PET-MAD-S 1.6 (machine-learned potential) predicts that Cs2RbAgF4 (Immm) has a formation energy of -2.4 eV/atom.

DFT (LDA) gives orthorhombic Pd₂PtZr (Cmcm) (remark: doubtful: it includes the strain energy of another functional's geometry) a formation energy of -0.9 eV/atom.